formula	system	functional	remark	in-plane (⊥ c) lattice thermal conductivity at 300 K [W/(m·K)]	phonon thermal conductivity parallel to the c-axis at T = 300 K [W/(m·K)]
tetragonal rutile stannic oxide	point defect Fe(i), q = +3, S = 5/2, without phonon–carrier scattering, n_def = 1×10²⁰ cm⁻³	r2SCAN + T-matrix and Boltzmann transport	this method missed its lab check on dopants that give free carriers; the defect's scattering is probably a little low; leaves out scattering by the defect's spin or reorientation	22.1	35.1